Calculated properties

| formula | space group | system | theory | remark | log10 of the diffusivity in m²/s (100 °C) | log10 of the diffusivity in m²/s (400 °C) | log10 of the diffusivity in m²/s (800 °C) | activation energy of diffusion (Arrhenius slope at 400 °C) [eV] | log10 of the diffusion prefactor D0 in m²/s (400 °C) |
|---|---|---|---|---|---|---|---|---|---|
| titanium diboride | P6/mmm | interstitial nitrogen diffusion, in the direction of most rapid transport, [001] | PBEsol + harmonic transition-state theory on rescaled r²SCAN geometries and vibrations | not checked against measurements; one hop wasn't confirmed by a DFT saddle, so a barrier may be higher; most of the impurity would be trapped at vacancies, so a measured diffusivity would be lower; reaching this path from the most stable site may cost more | -13.5 | -10.6 | -9.3 | 0.53 | -6.7 |